Calculated properties

A15 AlMo3 (space group Pm-3n) by r2SCAN → ρ(300 K) 21.5 μΩ·cm; vs expt.: resistivity 45.9 μΩ cm (293 K)
cubic ZrScF6 (space group Fm-3m) by r2SCAN → frequency of the lowest Γ-point optical mode (negative values denote imaginary frequencies) 52.04 cm-1
tetragonal GaNa4I5 (space group I4/m) by r2SCAN → static εr 13.4
orthorhombic BiLi4RbCsSb (space group Pmm2), at 2 GPa by HSE06 (remark: without LO-TO splitting) → ω_max(Γ) 417 cm-1